Simulation summary

r2SCAN+rVV10 predicts that the short-circuited HfN(111)/wz-Al$_{0.67}$Sc$_{0.33}$N(0001)/HfN(111) heterostructure with each electrode terminated by its Hf plane (8 cation planes thick, ordered alloy with zigzag chains of the rarer cation, rock-salt HfN strained to fit the film, abrupt single-domain model, at the interface that the polarization points away from) (remark: not checked against measurements) has a distance between the film's outermost cation plane and the first electrode plane of 2.61 angstrom, a buckling Δz of the first electrode plane of 0.06 angstrom, an areal charge density σ of the nearer electrode half from Bader analysis of 4.17 e/nm², a mean Bader charge on the outermost nitrogen atoms of the film of -2.14 e and a maximum height of the film's N atoms above its outermost cation plane of 0.55 angstrom. r2SCAN predicts that H_i point defect near the interface of a-SiO$_{2}$ on a-InGaZnO$_{4}$ (1.9 Å into the amorphous InGaZnO4 from interface 2, bonded to 1 O at charge +1, bonded to 1 O at charge -1) (remark: one site in one model; one charge is only metastable; the H stays a proton, with its electrons on the stack's own atoms; the same calculation in HSE06 missed its lab check) has an ε(+1/0) − E$_{VBM}$, a-InGaZnO$_{4}$ of 3.28 eV. HSE06 on r2SCAN geometries gives an In atom (with a share of the trapped electrons; neighbours O at 2.17, 2.21, 2.25 and 2.27 Å; nearest metal Ga at 2.74 Å; 1.7 Å from the defect) at an O vacancy (charge 0; the missing O was bonded to 1 In, 1 Ga and 2 Zn; nearest metals In at 1.7 Å, Ga at 1.7 Å, Zn at 2.4 Å, Zn at 2.8 Å and In at 3.6 Å) in InGaZnO$_{4}$ in the amorphous state (remark: such values missed their lab check, which had only other elements; a learned potential made the glass) a ¹¹⁵In quadrupolar coupling constant C_Q of 157 MHz and an electric-field-gradient (EFG) asymmetry η of 0.60. RPBE//rev-vdW-DF2 gives atomic I adsorbed on Ni/Si-terminated NiSi(111) (remark: the same calculation in rev-vdW-DF2 missed its lab check on binding energies) a harmonic Gibbs free energy of adsorption at 10 Pa and 200 °C of -1.34 eV, a harmonic Gibbs free energy of adsorption at 10 Pa and 300 °C of -1.14 eV and a harmonic Gibbs free energy of adsorption at 10 Pa and 400 °C of -0.93 eV. r2SCAN+rVV10 predicts that Mo(CO)₆ on hydroxylated monoclinic ZrO₂(1̄11) with 4.5 bridging OH per nm² (molecular adsorption, coverage 0.75 nm⁻²) has a deformation energy of the surface of 0.03 eV, an adsorbate strain energy (distortion/interaction analysis) of 0.03 eV, an interaction energy between the distorted adsorbate and distorted surface of -0.78 eV and a non-local van der Waals contribution to the adsorption energy of -0.43 eV. rev-vdW-DF2 gives the reaction cyclo[C(CHCH2)CHCHCHCH]* → cyclo[C(CHCH)CHCHCHCH]* + H* on Ir(211) (remark: this method missed its lab check) an activation energy from the adsorbed reactant of 0.68 eV. RPBE ΔSCF on r2SCAN+rVV10 geometries gives a Si atom (bonded to H and 3 N, and to N of the surface) of intact adsorbed SiH(NMe2)3 on clean TiN(100) (coverage 0.86 per nm²) (remark: its lab check passed, but had no case like this; the hole is probably overscreened in this small cell) a Si 2p3/2 core-level binding energy (CLBE, Fermi-level reference, aligned to one measured peak) of 102.17 eV. ωB97X-D3(BJ) predicts that gaseous TiCl(OH)2⁻ (triplet, anion of: chlorodihydroxotitanium) (remark: a ground state's spin is unsure) has a lowest Hirshfeld fragment spin population of a hydroxo (OH) ligand of 0.02 and a highest Hirshfeld spin population of any OH ligand of 0.04. r2SCAN+rVV10 gives B1-phase Zn$_{0.67}$Mg$_{0.33}$O with Y occupying 8.33% of the cation sites and 4.17% of the cation sites vacant for charge compensation (stress-free, one quasi-random Zn26Mg16Y4O48 cell) an effective coordination number (ECN) of Zn of 5.7, a mean bond length around Zn of 2.127 angstrom, an effective coordination number (ECN) of Mg of 5.9, a mean bond length around Mg of 2.110 angstrom, an effective coordination number (ECN) of Y of 5.8 and a mean bond length around Y of 2.224 angstrom. harmonic transition-state theory on r2SCAN+rVV10//rev-vdW-DF2 predicts that the reaction CCN* → CN* + C* on Al-terminated Al3Ta(110) (remark: the same calculation in rev-vdW-DF2 missed its lab check on barriers; the saddle has no imaginary mode on a rigid slab; the barrier may be too low, as DFT didn't follow the whole path) has a log10 of the forward rate constant in s⁻¹ at 200 °C of -9.8, a log10 of the forward rate constant in s⁻¹ at 300 °C of -5.9, a log10 of the forward rate constant in s⁻¹ at 400 °C of -3.1 and a base-10 logarithm of the per-site reverse rate constant in s⁻¹ at 300 °C and unit coverages of 5.1. r2SCAN+rVV10 gives freestanding monolayer h-BN with adsorbed SiCl$_{4}$ (coverage 0.74 per nm², intact) (remark: not checked against measurements) an adsorption energy (negative if bound) of -0.36 eV. r2SCAN+rVV10 gives the reaction O-H* + Ru(EtCp)2 → O-Ru(EtCp)* + EtCpH (Ru(EtCp)2 = bis(ethylcyclopentadienyl)ruthenium) at a full inhibitor layer of butanethiol (bound by BuSH + OH* → C4H9S* + H2O; 3.1 per nm²) on a-Ta$_{2}$O$_{5}$ with an OH site density of 4.7 sites/nm² (1.27 nm² cell) (remark: not checked against measurements; one patch of a glass that a learned potential made; the slab has a lower form) a ΔE$_{r}$ for forming the adsorbed products from the non-interacting reactants of 0.64 eV. r2SCAN-D4//ωB97X-D3(BJ) gives the gas-phase dissociation Si(CH2tBu)(OMe)3 → Si(OMe)3 + CH2tBu (remark: not checked against measurements) a BDE(0 K) of 3.66 eV. HSE06 gives diffusion of O-site Cl via O vacancies in alpha-Al$_{2}$O$_{3}$ (No. 167) (path: the lowest for long-range travel within one plane, charge +1) (remark: not checked against measurements) a migration barrier of 4.97 eV. r2SCAN+rVV10 gives a 2-atom Ni cluster on the bare m-HfO$_{2}$(-111) surface (lowest flat-lying form) a min. d(Ni–Ni), intracluster of 2.33 angstrom, a shortest bond length to surface O of 1.97 angstrom, a net atomic charge summed over the cluster, Bader method of 0.20 e, a sum of the Hirshfeld spin moments of the cluster atoms of 2.0 μ_B and an adhesion energy from a single-point free-cluster reference at the supported geometry (positive if bound) of 3.89 eV. HSE06 predicts that substitutional C on the Al site in YAG (Y$_{3}$Al$_{5}$O$_{12}$) (on the 24d site with 4 O neighbours at a mean 1.77 Å, with the pure elements as reservoirs) (remark: not checked against measurements) has a formation energy (E$_{F}$ = E$_{g}$/2) of 6.12 eV, a lowest-formation-energy charge state at midgap of 1 e, a formation energy E$_{f}$ of the defect with charge +1 for a Fermi level at the top of the valence band of 2.97 eV and a formation energy E$_{f}$ of the defect with charge -1 for a Fermi level at the top of the valence band of 13.15 eV.